Co3FePt4 (I4/mmm, no. 139), manganese substitutional on cobalt (next to 4 Co and 8 Pt), 1 in 12 by PET-OMat-S (machine-learned potential) -> substitution energy -0.57 eV
B7Mg (C2/m, no. 12), antimony substitutional on magnesium (12-fold site), 1 in 8 by DFT-LDA (remark: doubtful: it includes the strain energy of another functional's geometry) -> substitution energy 6.64 eV